Calculations on LaYIr2Al (Imm2) with r2SCAN yield an absorption cross section per unit volume of a small sphere in water from 400 to 700 nm of 14 μm²/μm³ and an absorption cross section per unit volume of a small sphere in water from 700 to 1350 nm of 5.4 μm²/μm³. Calculations on ordered VTe₀.₅Se₁.₅ (P6̄m2, hexagonal) with r2SCAN+rVV10 yield a magnitude of ms(V) with SOC of 1.12 μB.